InGaNAs [Pmm2] by MACE-MPA-0 (machine-learned potential) (remark: doubtful: it relaxed to a cell whose proportions differ from the given one's by over 8%) => formation energy -0.05 eV/atom
ordered Al0.5Ga0.5P0.5Sb0.5 [Pm], periodic 1/1 multilayer by PET-OMat-S (machine-learned potential) => formation energy -0.25 eV/atom
C1 Hf1 Mo2 N3 Ti1 [P3m1], periodic 2/2 multilayer by r2SCAN meta-GGA (remark: doubtful: it includes the strain energy of another functional's geometry) => formation energy -0.81 eV/atom
Zn3SSe2 [I-4m2] by r2SCAN meta-GGA => formation energy -0.88 eV/atom
N3 Nb1 Ti1 Zr1 [P3m1] by PET-MAD-S 1.6 (machine-learned potential) => formation energy -1.68 eV/atom
MgHgTe2 [P3m1] by SevenNet-0+D3(BJ) (machine-learned potential) => formation energy -0.45 eV/atom
Co2PdPtNi2 [P3m1], 1 + 1 superlattice by GGA-PBEsol => formation energy 0.05 eV/atom
As1 Ca1 Cd1 H1 [P4/mmm], periodic 2/2 multilayer by MACE-MPA-0 (machine-learned potential) => formation energy -0.36 eV/atom
B2 Co1 Fe1 [Pmn21] by r2SCAN meta-GGA (remark: doubtful: it includes the strain energy of another functional's geometry) => formation energy -0.25 eV/atom
As1 Br1 Zn2, free-standing 2D crystal by PBE+D3 (remark: doubtful: it includes the strain energy of another functional's geometry) => formation energy -0.23 eV/atom
ordered In0.5Ga0.5S, free-standing 2D crystal by PET-OMat-S+D3(BJ) (machine-learned potential) => formation energy -0.57 eV/atom
ordered In0.75Ga0.25Te0.5Se0.5 [P3m1] by r2SCAN+D3(BJ) => formation energy -0.50 eV/atom
Bi1 Sb1 Se3, free-standing 2D crystal by PBE+D3(BJ) => formation energy -0.26 eV/atom
Al1 Ga4 In1 P6 [P3m1], periodic 2/2 multilayer by MACE-MPA-0 (machine-learned potential) => formation energy -0.41 eV/atom
ordered Hf0.5Ti0.5Ge [Pmma] by TPSS (remark: doubtful: it includes the strain energy of another functional's geometry) => formation energy -0.53 eV/atom
ordered In0.25Ga0.75As0.5Sb0.25P0.25 [Pm], periodic 1/1 multilayer by GGA-PBE (remark: doubtful: it includes the strain energy of another functional's geometry) => formation energy -0.22 eV/atom
C1 N2 Nb3 [P-6m2] by DFT-LDA => formation energy -1.31 eV/atom
ordered Hf0.5Zr0.5Ta0.5Nb0.5Se4 [P2/m], periodic 1/1 multilayer by DFT-LDA (remark: doubtful: it includes the strain energy of another functional's geometry) => formation energy -1.05 eV/atom
CdZnSeTe [R3m] by RPBE (remark: doubtful: it includes the strain energy of another functional's geometry) => formation energy -0.53 eV/atom
1T-nickel ditelluride [P-3m1] by r2SCAN meta-GGA (remark: doubtful: it includes the strain energy of another functional's geometry) => formation energy -0.22 eV/atom; vs experiment: formation enthalpy = -21 kcal/mol (298 K)
InGaTe2, sheet by PBE+D4 (remark: doubtful: it includes the strain energy of another functional's geometry) => formation energy -0.18 eV/atom
CsSnBrICl [P4/mmm], 2 + 2 superlattice by PET-OMAD-S (machine-learned potential) => formation energy -1.26 eV/atom
ordered Hf0.5Ti0.5NbN2 [P2/m] by GGA-PBE => formation energy -1.47 eV/atom
Ag1 Cu1 In2 S2 Se2 [C2], periodic 1/1 multilayer by DFT-LDA => formation energy -0.46 eV/atom
tungsten disulfide, free-standing 2D crystal by MACE-MPA-0+D3(BJ) (machine-learned potential) => formation energy -0.86 eV/atom
ordered Hf0.5Zr0.5WN2 [P-6m2], periodic 2/2 multilayer by MACE-MPA-0 (machine-learned potential) => formation energy -0.77 eV/atom
B1 C1 Ni2 [Pmma], periodic 1/1 multilayer by rSCAN (remark: doubtful: it includes the strain energy of another functional's geometry) => formation energy 0.31 eV/atom
PdAuSn8 [C222] by MACE-MPA-0 (machine-learned potential) => formation energy -0.16 eV/atom
In2PSb [P-4m2] by PET-MAD-S 1.6 (machine-learned potential) => formation energy -0.25 eV/atom
Pd2Cu2InSnBi2 [P3m1], 2 + 2 superlattice by r2SCAN meta-GGA => formation energy -0.17 eV/atom
ordered HfNI0.5Br0.5, free-standing 2D crystal by PET-MAD-S 1.6+D3(BJ) (machine-learned potential) => formation energy -1.87 eV/atom
Ge1 Ni1 Pd1 Si1 [P21], periodic 2/2 multilayer by SCAN (remark: doubtful: it includes the strain energy of another functional's geometry) => formation energy -0.43 eV/atom